{"formula": "AsCaPd2", "sg": "Pnma", "xc": "r2SCAN, from the Fermi surface", "mean plasma frequency [eV]": 2.53}